Crystal, Space group, Method, Result
TiNbGe2Si2, "F222, #22", revPBE, D(E) averaged from about 0.2 eV below to about 0.2 eV above EF 0.273 states/eV per atom
TaAsO, P21/c, MACE-MPA-0 (machine-learned potential), formation enthalpy -1.35 eV/atom